Formula & Functional & Remark & Binding energy of the free neutral atom to the sheet (positive if bound) [eV] \\
\hline
interstitial of B within the atomic layer of free-standing single-layer InSe & rev-vdW-DF2 & the same atoms are lower as another defect; not checked against measurements & 2.51 \\